[DFT-r2SCAN] NbMnCo (Imma) (remark: metallic, and in good metals electrons carry most of the heat): bulk over shear modulus = 1.68, longitudinal sound speed = 6.11 km/s, transverse sound speed = 3.52 km/s, mean sound speed = 3.91 km/s, Debye temperature = 490 K, minimum lattice thermal conductivity = 1.3 W/(m K)